Simulation summary

When a 5-layer stack of WS2 in AbA BaB CbC BcB CbC stacking (bottom-up stacking notation, uppercase anions) is calculated with r2SCAN+rVV10 (remark: not checked against measurements), the atom-averaged electrostatic potential of layer 2 minus that of layer 1 (counting from the bottom) is 7.5 mV, the 2D electron density gained by layer 2 from layer 1 beneath it is -0.05 ×10¹² cm⁻², the atom-averaged electrostatic potential of layer 3 minus that of layer 2 (counting from the bottom) is 55.4 mV, the 2D electron density gained by layer 3 from layer 2 beneath it is -1.69 ×10¹² cm⁻², the atom-averaged electrostatic potential of layer 4 minus that of layer 3 (counting from the bottom) is -0.6 mV and the 2D electron density gained by layer 4 from layer 3 beneath it is 0.04 ×10¹² cm⁻². We ran rev-vdW-DF2 on the reaction Al(CH3CH(CH2)CH3)2(acac)* → Al(CH3CH(CH2)CH3)(acac)* + CH3CH(CH2)CH3* on Al/Sc-terminated Al3Sc(111) (acac: acetylacetonate) (remark: this method missed its lab check) and found that its activation barrier relative to the adsorbed reactant is 1.14 eV and its apparent activation barrier, referenced to the gas-phase reactant is -0.48 eV. We ran DFT (r2SCAN) on the intrinsic-type stacking fault on the (111) plane of GaAs in F-43m, no. 216 (in-plane biaxial strain of +2% (positive = tensile), periodic array with 45 Å spacing) (remark: not checked against measurements; a shift away from the gap comes only from the repetition) and found that its calculated band gap reduction is -0.015 eV, its ΔE$_{v}$ relative to the perfect crystal is -0.005 eV and its conduction band minimum relative to that of the pristine bulk is 0.010 eV. We ran scalar-relativistic MP2 on a pair of neutral Se and Lu atoms in vacuum (lowest electronic state found, relative to the separated-atom limit) (remark: not checked against measurements) and found that its potential energy of interaction with the atoms 0.35 Å apart is 8350.6 eV, its potential energy of interaction with the atoms 0.6 Å apart is 1522.1 eV, its potential energy of interaction with the atoms 0.7 Å apart is 836.8 eV, its potential energy of interaction with the atoms 0.8 Å apart is 490.9 eV, its potential energy of interaction with the atoms 0.9 Å apart is 302.5 eV and its potential energy of interaction with the atoms 1 Å apart is 190.3 eV. When an O atom (bonded to 2 Ga and 1 Zn; 2.90 Å from the defect) at interstitial H (charge -1; as H on metal; nearest metals Zn at 1.6 Å, In at 2.0 Å, Ga at 2.9 Å, Ga at 3.1 Å and In at 3.3 Å) in a-InGaZnO$_{4}$ at a low density of 5.24 g/cm³ is calculated with LAK on r2SCAN geometries (remark: such values missed their lab check; a learned potential made the glass; usually not the lowest form at this charge), the C_Q (e²qQ/h) of ¹⁷O is 5.59 MHz. When the reaction Ni(PEt3)* + 2 Cl* → NiCl2(PEt3)(g) at the added Ni atom (originally bonded to 4 Cl) on NiCl$_{2}$(10-14) + 1 NiCl$_{2}$ unit (1.44 nm^2 surface supercell) is calculated with HSE06-D3(BJ)//r2SCAN+rVV10 (remark: not checked against measurements; a structure isn't fully relaxed; another spin state is close in energy), the etch product desorption energy is 2.42 eV. When the gas-phase ion-pair formation e⁻ + PdH → Pd⁺ + H⁻ + e⁻ is calculated with r2SCAN-D4//ωB97X-D3(BJ) (remark: not checked against measurements; includes a large, rough spin-orbit shift), the thermochemical threshold at 0 K is 10.28 eV. When the dissociative attachment process e + CoH(CO)$_{4}$ → H⁻ + Co(CO)$_{4}$ in the gas phase is calculated with B2GP-PLYP-D3(BJ)//ωB97X-D3(BJ) (remark: not checked against measurements; the double hybrid and the other functionals disagree; spin-contaminated), the thermochemical threshold at 0 K is 3.46 eV. When an O atom (bonded to 3 Ga; 1.73 Å from the defect) at interstitial H (charge +1; as a hydroxyl; nearest metals Ga at 2.4 Å, Ga at 2.5 Å, Ga at 2.5 Å, Ga at 2.7 Å and Ga at 2.8 Å) in glassy Ga$_{2}$O$_{3}$ is calculated with DFT (r2SCAN) (remark: not checked against measurements; a learned potential made the glass; without the cell's charged background, about 0.2 eV higher per unit of positive charge; with the core hole its sign may differ), the O 1s binding energy shift without final-state effects, relative to the O average in the defect-free film is 0.73 eV and the initial-state O 1s core-level binding energy shift relative to the same atom in the defect-free structure is 0.48 eV. We ran DFT (r2SCAN) on LaNiSi in I4$_{1}$md, no. 109 (r2SCAN-relaxed structure) and found that its ⟨v$_{F}$⟩ is 3.12 ×10⁵ m/s. We ran PBEsol on HSE06 geometries on the model's 60 N atoms bonded to four Ga in the GaN in a stack of HfO$_{2}$/GaN(0001) (remark: atoms' shifts narrowly missed their lab check; one small model of the interface) and found that its avg. initial-state N 1s CLS vs. mean BE in the GaN interior is 0.01 eV, its lowest initial-state N 1s BE shift with respect to the average line position in the GaN interior is -0.20 eV and its max ΔBE(N 1s), initial state only, vs. the mean line inside the GaN is 0.41 eV. When the sublimation 1/2 Ti2(C3H9NSi)2(C5H4Me)2Cl2(s) → TiC9ClH16NSi(g) (C3H9NSi has SMILES C[Si](C)(C)[N-2]) (molecular crystal, space group P-421c, Z = 4 in the primitive cell) is calculated with r2SCAN+rVV10//rev-vdW-DF2 (remark: the same calculation in rev-vdW-DF2 missed its lab check on differences between like compounds), the sublimation energy excluding zero-point and thermal contributions is 282.3 kJ mol⁻¹ and the estimated sublimation enthalpy ΔH$_{sub}$ at 298 K (static ΔE$_{sub}$ − 2RT) is 277.3 kJ mol⁻¹.